formula; symmetry; case; theory; remark; result
C4H4I2; P-1; -; r2SCAN+rVV10; -; net moment 0.0 μB per atom
cubic Y₂Pd₆B; Fm-3m; -; DFT-r2SCAN; -; volume 16 Å³ per atom
orthorhombic Cs₃AsS₄; Pnma; (111) surface plane; r2SCAN+rVV10; -; surface energy 0.3 J/m²
Mg5Ni2ZnSb2Te4; R3m; -; DFT-HSE06; -; computed band gap 0.0 eV
rhombohedral Mg₂₇Te₁₆Se₇S₄; R3m; -; r2SCAN+rVV10; -; net moment 0.0 μB per atom
orthorhombic YZrGe₂; Amm2; -; r2SCAN+rVV10; -; bulk modulus 107 GPa
normal spinel Mg₂TiO₄; -; element: O; DFT-r2SCAN; -; energy of a vacancy of O in a face 5.13 eV
orthorhombic Ba₃Ag(PF₆)₈; F222; -; DFT-r2SCAN; the magnetic order is undecided; net moment 0.0 μB per atom
defect chalcopyrite CdAl₂Te₄; I-4; -; r2SCAN+rVV10; -; volume 32 Å³ per atom
tetragonal HfTi₄N₅; I4/mmm; -; DFT-r2SCAN; -; energy of formation -1.9 eV per atom
NiPdBe; P4/nmm; (001) surface; r2SCAN+rVV10; -; surface energy 1.9 J/m²
tetragonal CrIr₃; I4/mmm; -; DFT-r2SCAN; -; energy of formation -0.2 eV per atom
monoclinic KAgSc₂V₄O₁₄; P2; -; DFT-HSE06; -; net moment 0.0 μB per atom
LuHfTaO6; Pna21; -; DFT-HSE06; -; computed band gap 6.0 eV
Ti2RuIr2Ge2; I-42d; -; DD-RSH-CAM with spin-orbit coupling; -; computed band gap 0.8 eV
GeSi4As; R-3m; -; r2SCAN+D4; -; "exfoliation energy 92.2 meV/Å²; exfoliation energy without the dispersion term 78.6 meV/Å²"